- electron ionization of gaseous SnCl(OH)3 with neutral loss of SnCl(OH)2 to leave OH⁺ and 2 free electrons: r²SCAN-D4//ωB97X-D3(BJ) (remark: not checked against measurements) thermochemical threshold energy at 0 K 16.49 eV
- the gas-phase dissociative electron attachment e⁻ + Ta(tBu)F4 → Ta(tBu)F3 + F⁻: PBE0-D3(BJ)//ωB97X-D3(BJ) (remark: not checked against measurements) thermochemical threshold energy at 0 K 2.73 eV
- process ScFCl2(g) + e⁻ → ScFCl(g) + Cl⁺(g) + 2e⁻: B2GP-PLYP-D3(BJ)//ωB97X-D3(BJ) (remark: not checked against measurements) thermochemical threshold energy at 0 K 18.12 eV
- gas-phase negative ion formation via e⁻ + CFCl → CCl⁻ + F: B2GP-PLYP-D3(BJ)//ωB97X-D3(BJ) (remark: not checked against measurements) thermochemical threshold energy at 0 K 3.66 eV
- gas-phase dissociative ionization e⁻ + W(NtBu)2(NMe2) → W(NtBu)2 + NMe2⁺ + 2 e⁻: PBE0-D3(BJ)//ωB97X-D3(BJ) (remark: not checked against measurements; a ground state's spin is unsure; the ion is taken intact, though it has a lower isomer) thermochemical threshold energy at 0 K 12.58 eV
- the gas-phase dissociative ionization e⁻ + SnMe3I → SnMe3 + I⁺ + 2 e⁻: r²SCAN-D4//ωB97X-D3(BJ) (remark: not checked against measurements) thermochemical threshold energy at 0 K 13.39 eV
- process RuOBr4(g) + e⁻ → RuBr4(g) + O⁺(g) + 2e⁻: PBE0-D3(BJ)//ωB97X-D3(BJ) (remark: not checked against measurements) thermochemical threshold energy at 0 K 16.98 eV
- process La(SiH3)Cl2(g) + e⁻ → La(SiH3)Cl(g) + Cl⁺(g) + 2e⁻: B2GP-PLYP-D3(BJ)//ωB97X-D3(BJ) (remark: not checked against measurements) thermochemical threshold energy at 0 K 18.11 eV
- gas-phase dissociative electron attachment e⁻ + GeHEt → GeH⁻ + C2H5: CCSD(T)//ωB97X-D3(BJ) (remark: not checked against measurements) thermochemical threshold energy at 0 K 1.39 eV
- process e⁻ + TiCl3(NCO) → TiCl3⁻ + NCO (DEA, gas phase): PBE0-D3(BJ)//ωB97X-D3(BJ) (remark: not checked against measurements) thermochemical threshold energy at 0 K 1.94 eV
- gas-phase dissociative ionization e⁻ + GeCl3(NMe2) → GeCl2(NMe2)⁺ + Cl + 2 e⁻: PBE0-D3(BJ)//ωB97X-D3(BJ) (remark: not checked against measurements) thermochemical threshold energy at 0 K 11.10 eV
- the gas-phase dissociative ionization e⁻ + WSF4 → WF4 + S⁺ + 2 e⁻: PBE0-D3(BJ)//ωB97X-D3(BJ) (remark: not checked against measurements) thermochemical threshold energy at 0 K 15.41 eV
- the gas-phase ion-pair formation e⁻ + SiHI → SiH⁺ + I⁻ + e⁻: r²SCAN-D4//ωB97X-D3(BJ) (remark: not checked against measurements) thermochemical threshold energy at 0 K 8.24 eV
- the gas-phase dissociative electron attachment e⁻ + Ru(allyl)Cl(CO) → RuCl(CO) + allyl⁻: PBE0-D3(BJ)//ωB97X-D3(BJ) (remark: not checked against measurements; a ground state's spin is unsure) thermochemical threshold energy at 0 K 2.79 eV
- dissociative electron attachment to gas-phase YHCl2 yielding Cl⁻ and YHCl: PBE0-D3(BJ)//ωB97X-D3(BJ) (remark: not checked against measurements) thermochemical threshold energy at 0 K 1.77 eV
- gas-phase EI fragmentation OsH3 + e⁻ → [OsH2]⁺ + H + 2e⁻: CCSD(T)//ωB97X-D3(BJ) (remark: not checked against measurements) thermochemical threshold energy at 0 K 11.29 eV
- gas-phase dissociative ionization e⁻ + Mo(C4H6)(CO)3 → Mo(CO)3⁺ + 1,3-C4H6 + 2 e⁻, ligand: butadiene: B2GP-PLYP-D3(BJ)//ωB97X-D3(BJ) (remark: not checked against measurements) thermochemical threshold energy at 0 K 10.71 eV
- the gas-phase dissociative ionization e⁻ + PEt → P + C2H5⁺ + 2 e⁻: CCSD(T)//ωB97X-D3(BJ) (remark: not checked against measurements) thermochemical threshold energy at 0 K 10.60 eV
- process NbOF3(g) + e⁻ → NbF3(g) + O⁺(g) + 2e⁻: CCSD(T)//ωB97X-D3(BJ) (remark: not checked against measurements; a large triples correction; a ground state's spin is unsure) thermochemical threshold energy at 0 K 21.39 eV
- gas-phase EI fragmentation SeO2 + e⁻ → [SeO]⁺ + O + 2e⁻: r²SCAN-D4//ωB97X-D3(BJ) (remark: not checked against measurements) thermochemical threshold energy at 0 K 14.28 eV
- the gas-phase dissociative electron attachment e⁻ + Sn(tBu)(NMe2)2 → Sn(NMe2)2⁻ + tBu: B2GP-PLYP-D3(BJ)//ωB97X-D3(BJ) (remark: not checked against measurements) thermochemical threshold energy at 0 K 0.14 eV
- gas-phase ion-pair formation e⁻ + BH2(SMe) → BH2⁺ + SMe⁻ + e⁻: CCSD(T)//ωB97X-D3(BJ) (remark: not checked against measurements) thermochemical threshold energy at 0 K 11.16 eV
- the gas-phase dissociative electron attachment e⁻ + WFCl3 → WFCl2 + Cl⁻: B2GP-PLYP-D3(BJ)//ωB97X-D3(BJ) (remark: not checked against measurements) thermochemical threshold energy at 0 K 0.34 eV
- the gas-phase ion-pair formation e⁻ + ZnH(tBu) → Zn(tBu)⁺ + H⁻ + e⁻: B2GP-PLYP-D3(BJ)//ωB97X-D3(BJ) (remark: not checked against measurements) thermochemical threshold energy at 0 K 9.10 eV